baddeleyite (ZrO2), W at the Zr position, charge 0, spin 1, about C1 symmetry, nucleus: O with 2 Zr at 2.05 to 2.13 Å and 1 W at 2.06 Å, 2.06 Å from the atom with the most spin
functional: DD-PBE0 on HSE06 geometries
isotropic hyperfine parameter a for ¹⁷O: 2.34 MHz
uniaxial hyperfine constant b of the oxygen-17 nucleus (A∥ = a + 2b): -2.70 MHz
¹⁷O CQ: -2.84 MHz
local spin population from Voronoi analysis: 0.083 electrons

monoclinic HfO2 (space group #14), Ti at the Hf position next to Ba at the Hf position, charge -1, spin 1/2, about C1 symmetry, nucleus: O with 1 Ti at 1.85 Å, 1 O at 2.04 Å, 1 Hf at 2.12 Å and 1 Ba at 2.51 Å, 2.04 Å from the atom with the most spin
functional: DD-PBE0 on HSE06 geometries
remark: this charge is never the stable one
isotropic hyperfine parameter a for ¹⁷O: -72.0 MHz
uniaxial hyperfine constant b of the oxygen-17 nucleus (A∥ = a + 2b): -59.2 MHz
¹⁷O CQ: -4.83 MHz
local spin population from Voronoi analysis: 0.359 electrons

corundum (Al2O3), Ir interstitial, charge -2, spin 1/2, about C1 symmetry, nucleus: O with 4 Al at 1.88 to 2.02 Å, 2.51 Å from the atom with the most spin
functional: HSE06
remark: a lower, rearranged state exists
isotropic hyperfine parameter a for ¹⁷O: -125 MHz
uniaxial hyperfine constant b of the oxygen-17 nucleus (A∥ = a + 2b): -13.7 MHz
¹⁷O CQ: 1.79 MHz
ηQ: 0.13
local spin population from Voronoi analysis: 0.108 electrons
integrated s spin density inside the atomic PAW sphere: 0.014 electrons

alpha-quartz SiO2, S at the O position next to Ga at the Si position, charge 0, spin 1/2, about C1 symmetry, nucleus: O with 2 Si at 1.59 to 1.62 Å, 3.02 Å from the atom with the most spin
functional: PBEsol on HSE06 geometries
isotropic hyperfine parameter a for ¹⁷O: -1.37 MHz
uniaxial hyperfine constant b of the oxygen-17 nucleus (A∥ = a + 2b): -5.95 MHz
¹⁷O CQ: -4.99 MHz
local spin population from Voronoi analysis: 0.036 electrons